Computed values

r²SCAN+U gives Li2Ni7O8 (P-3m1, #164) a G of 101 GPa and a Young modulus of 255 GPa.